[r2SCAN+rVV10] short-circuited Cu(111)/Hf₀.₅Zr₀.₅O₂(001)/Cu(111) capacitor with a polar Pca2_1 film, idealized single-domain stack with sharp interfaces, ordered alloy film of 8 cation planes, its in-plane lattice imposed on cubic close-packed Cu, polarization taken as the change from cubic fluorite (remark: not checked against measurements): E_z in the film (+z along the out-of-plane polarization) = 4.9 MV/cm
[r2SCAN+rVV10] wurtzite-structured Ga₀.₆₇Sc₀.₃₃N(0001) thin film with boron-terminated ZrB₂(0001) top and bottom electrodes shorted together, ZrB₂ of AlB₂ structure type constrained to the film's in-plane cell, ordered alloy 8 cationic layers thick with minority cations along zigzag chains, one domain, sharp interfaces (remark: not checked against measurements): E_z in the film (+z along the out-of-plane polarization) = 5.4 MV/cm
[LDA on r2SCAN+rVV10 geometries] a shorted capacitor of polar (Pca21) Hf0.5Zr0.5O2 (001) between W(110) electrodes, 8 cation planes thick, ordered alloy, bcc W strained to fit the film, abrupt single-domain model, polarization counted from cubic fluorite, with 1/2 N added for each outermost cation at its top interface, polarized away from the top interface (remark: not checked against measurements): E_z in the film (+z along the out-of-plane polarization) = 1.6 MV/cm
[LDA on r2SCAN+rVV10 geometries] TiN/o-Hf₀.₅Zr₀.₅O₂/TiN stack in short circuit ((001)-oriented Pca2_1 film, Ti-terminated (111) electrodes), 8 cation planes thick, ordered alloy, rock-salt TiN strained to fit the film, abrupt single-domain model, polarization counted from cubic fluorite, with Zr in place of all the outermost cations at its top interface, polarized away from the top interface (remark: not checked against measurements; the film became distorted at an interface): E_z in the film (+z along the out-of-plane polarization) = -3.0 MV/cm
[PBEsol on r2SCAN+rVV10 geometries] a shorted capacitor of wurtzite Al0.67Sc0.33N (0001) between Ti-ended TiN(111) electrodes, 8 cation planes thick, ordered alloy with zigzag chains of the rarer cation, rock-salt TiN strained to fit the film, abrupt single-domain model, with W in place of the metal of the electrode's first plane at its top interface, polarized toward the top interface (remark: not checked against measurements; the electrode is strained by up to 5.6%; an electrode reconstructed): E_z in the film (+z along the out-of-plane polarization) = 3.8 MV/cm
[r2SCAN+rVV10] a shorted capacitor of monoclinic (P21/c) Hf0.5Zr0.5O2 (001) between Rh(110) electrodes, 8 cation planes thick, ordered alloy, clamped to the polar phase's lattice, twofold axis a along the polar phase's long axis, fcc Rh strained to fit the film, abrupt single-domain model (remark: not checked against measurements): magnitude of the normal component of the electric field within the film = 0.2 MV/cm
[RPBE on r2SCAN+rVV10 geometries] a shorted capacitor of wurtzite Al0.67Sc0.33N (0001) between W(110) electrodes, 8 cation planes thick, ordered alloy with zigzag chains of the rarer cation, bcc W strained to fit the film, abrupt single-domain model, with 2/3 N added for each outermost cation at its top interface, polarized away from the top interface (remark: not checked against measurements; an electrode reconstructed): E_z in the film (+z along the out-of-plane polarization) = -2.5 MV/cm
[LDA on r2SCAN+rVV10 geometries] short-circuited Pt/o-Hf₀.₅Zr₀.₅O₂/Pt heterostructure (polar Pca2_1 phase, all layers (111)-oriented), idealized single-domain stack with sharp interfaces, ordered alloy film of 10 cation planes, its in-plane lattice imposed on cubic close-packed Pt, polarization taken as the change from cubic fluorite (remark: not checked against measurements; an electrode reconstructed): E_z in the film (+z along the out-of-plane polarization) = -0.1 MV/cm
[r2SCAN+rVV10] short-circuited Ru(0001)/ZrO₂(111)/Ru(0001) capacitor with a polar Pca2_1 film, 6 cation planes thick, hcp Ru strained to fit the film, abrupt single-domain model, polarization counted from cubic fluorite, with 1/2 O removed and 1/2 F added for each outermost cation at its top interface, polarized toward the top interface (remark: not checked against measurements): E_z in the film (+z along the out-of-plane polarization) = 1.0 MV/cm
[r2SCAN+rVV10] a shorted capacitor of polar (Pca21) Hf0.5Zr0.5O2 (001) between RuAl(110) electrodes, 8 cation planes thick, ordered alloy, CsCl-type RuAl strained to fit the film, abrupt single-domain model, polarization counted from cubic fluorite, with 1/2 O added for each outermost cation at its top interface, polarized toward the top interface (remark: not checked against measurements): E_z in the film (+z along the out-of-plane polarization) = 0.2 MV/cm
[RPBE on r2SCAN+rVV10 geometries] shorted capacitor of monoclinic (P21/c) ZrO2 (001) between Ni(001) electrodes, film of 8 cation layers held to the polar phase's cell, 2-fold axis a along the polar phase's long axis, face-centred cubic Ni in-plane strained to the film, abrupt, single domain (remark: not checked against measurements): magnitude of the normal component of the electric field within the film = 0.0 MV/cm
[RPBE on r2SCAN+rVV10 geometries] a shorted capacitor of polar (Pca21) Hf0.5Zr0.5O2 (001) between O-ended RuO2(100) electrodes, 8 cation planes thick, ordered alloy, rutile RuO2 strained to fit the film, abrupt single-domain model, polarization counted from cubic fluorite, with 1/2 O removed and 1/2 F added for each outermost cation at its top interface, polarized away from the top interface (remark: not checked against measurements; sensitive to spin): E_z in the film (+z along the out-of-plane polarization) = -5.9 MV/cm
[TASK on r2SCAN+rVV10 geometries] shorted Pt(111)/w-Al₀.₆₇Sc₀.₃₃N(0001)/Pd(111) stack, listed bottom/film/top, 8 cation planes thick, ordered alloy with zigzag chains of the rarer cation, fcc Pt and fcc Pd strained to fit the film, abrupt single-domain model, polarized toward the top interface (remark: not checked against measurements): E_z in the film (+z along the out-of-plane polarization) = -0.3 MV/cm
[PBEsol on r2SCAN+rVV10 geometries] shorted capacitor of wurtzite Al₀.₆₇Sc₀.₃₃N (0001) on Mo(110) and under Al(111), 8 cation planes thick, ordered alloy with zigzag chains of the rarer cation, bcc Mo and fcc Al strained to fit the film, abrupt single-domain model, polarized toward the top interface (remark: not checked against measurements): E_z in the film (+z along the out-of-plane polarization) = 0.2 MV/cm
[PBEsol on r2SCAN+rVV10 geometries] Pt(111)/wz-AlN(0001)/Pt(111) heterostructure under short-circuit conditions, 8 cation planes thick, fcc Pt strained to fit the film, abrupt single-domain model, with 1 N removed and 1 O added for each outermost cation at its top interface, polarized away from the top interface (remark: not checked against measurements; an electrode reconstructed): E_z in the film (+z along the out-of-plane polarization) = 3.4 MV/cm
[TASK on r2SCAN+rVV10 geometries] short-circuited Rh(111)/HfO₂(001)/Rh(111) capacitor with a polar Pca2_1 film, 8 cation layers, mismatch taken up by straining the fcc Rh, abrupt interfaces, no domain walls, P = 0 taken at cubic fluorite (remark: not checked against measurements; the electrode is strained by up to 5.8%): E_z in the film (+z along the out-of-plane polarization) = 4.4 MV/cm
[r2SCAN+rVV10] short-circuited CoSi₂(111)/Al₀.₈₆B₀.₁₄N(0001)/CoSi₂(111) capacitor with a wurtzite film and Si-terminated electrodes, 8 cation planes, ordered alloy with zigzag chains of the minority cation, fluorite-type CoSi₂ strained to the film, abrupt single-domain model (remark: not checked against measurements; the electrode is strained by up to 7.1%; an electrode reconstructed): E_z in the film (+z along the out-of-plane polarization) = 1.7 MV/cm
[RPBE on r2SCAN+rVV10 geometries] Cu(111)/wz-ZnO(0001)/Cu(111) heterostructure under short-circuit conditions, 8 cation layers thick, fcc Cu strained to match the film, abrupt interfaces, single domain (remark: not checked against measurements; sensitive to the k-mesh; a band edge is near the Fermi level in r2SCAN+rVV10, so carriers may spill into the film): E_z in the film (+z along the out-of-plane polarization) = 2.6 MV/cm
[LDA on r2SCAN+rVV10 geometries] a shorted capacitor of polar (Pca21) Hf0.5Zr0.5O2 (111) between Ir(111) electrodes, 6 cation planes thick, ordered alloy, fcc Ir strained to fit the film, abrupt single-domain model, polarization counted from cubic fluorite, with 1/2 H added for each outermost cation at its top interface, polarized toward the top interface (remark: not checked against measurements): E_z in the film (+z along the out-of-plane polarization) = -0.6 MV/cm
[PBEsol on r2SCAN+rVV10 geometries] short-circuited Mo(110)/ZrO₂(001)/Mo(110) capacitor with a polar Pca2_1 film, t = 10 cation planes, Mo (bcc) strained to film, abrupt, single-domain, P relative to Fm-3m fluorite (remark: not checked against measurements): E_z in the film (+z along the out-of-plane polarization) = -0.1 MV/cm
[LDA on r2SCAN+rVV10 geometries] Au(111)/wz-Zn₀.₆₇Mg₀.₃₃O(0001)/Au(111) heterostructure under short-circuit conditions, thickness 8 cation planes, cation-ordered alloy (zigzag chains of the less abundant cation), fcc-Au strained in plane to the ferroelectric, atomically sharp interfaces, monodomain (remark: not checked against measurements; an electrode reconstructed; a band edge may be pinned at the Fermi level): E_z in the film (+z along the out-of-plane polarization) = -2.8 MV/cm